First-principles data

When the (11-20) surface of RbK2Bi (space group P-6m2) (6.2 Å film) is calculated with r²SCAN, the EA is 1.8 eV.